First-principles data

La2Ni2SnSiC2 (P4mm) | PBEsol | elastic constant C33: 192.9 GPa | elastic constant C44: 44.94 GPa | Poisson's ratio (Hill average): 0.317 | longitudinal speed of sound in a polycrystal: 5.155 km/s | transverse speed of sound in a polycrystal: 2.668 km/s | elastic Debye temperature: 344.9 K
tetragonal MgRh2CoC (P4/mmm) | PBEsol | bulk modulus: 212 GPa
tetragonal VWMoMn (P42/mmc), [001] axis strained by +1%, remaining dimensions unchanged | PBEsol | calculated band gap: 0.00 eV
TiPt2Al (P4/mmm) | PBEsol | lowest optical phonon at the zone centre (negative if imaginary): 79.16 cm⁻¹
stannite-type CuMn2InSe4 (I-42m), +1% uniaxial strain along [110] | PBEsol | hole mass (harmonic mean over directions): 2.772 m_e | largest spin moment on one atom: 4.006 μB | energy relative to the unstrained cell: 0.345 meV/atom | uniaxial stress, positive in tension: 0.474 GPa
orthorhombic TlBiTe (Pnma) | PET-OMat-S (machine-learned potential) | volume: 37.8 Å³/atom
tetragonal Au4MnSe4 (I-42m), same cell size and shape as Au4MnTe4 | r2SCAN | mean distance to the nearest neighbour: 2.587 Å | mean distance from the Se site to its 5 nearest neighbours: 2.731 Å
orthorhombic SrCo2O3 (Cmmm), strained +2.25% in shear between [001] and [010] | PET-OMat-S (machine-learned potential) | energy relative to the unstrained cell: 0.978 meV/atom | shear stress: 0.783 GPa
tetragonal Na2LiSbSe4 (I-4) | HSE06 | electron effective mass: 0.79 m_e
HfIrAg (Cmcm) | PBEsol | bulk modulus: 185 GPa
3R-Lu2CCl2, under 1 GPa pressure | rev-vdW-DF2 (remark: doubtful) | hole mass (harmonic mean over directions): 0.894 m_e
cubic ZrPdAuIn (F-43m), (111) biaxial strain, ε = -2% | HSE06 | density of states within about 0.2 eV of the Fermi level: 0.316 states/eV per atom | mean Fermi velocity: 7.750 10⁵ m/s
tetragonal Al7PSb6 (I-4m2) | r2SCAN+rVV10 | hole mass (harmonic mean over directions): 0.224 m_e
Pd2Si (P-62m), -2% biaxial strain in the (10-10) plane | PET-OMAD-S (machine-learned potential) | energy relative to the unstrained cell: 6.283 meV/atom | mean in-plane stress, positive in tension: -3.902 GPa
tetragonal Cs2PdHgBr6 (I4/mmm), -2% uniaxial deformation along [100] | PBEsol | energy relative to the unstrained cell: 0.682 meV/atom | uniaxial stress, positive in tension: -0.337 GPa
triclinic C12H24As2Te2 (P-1) | PET-OMAD-S+D3(BJ) (machine-learned potential) | shear modulus (Hill average): 6.85 GPa | Young's modulus (Hill average): 17.02 GPa | Poisson's ratio (Hill average): 0.242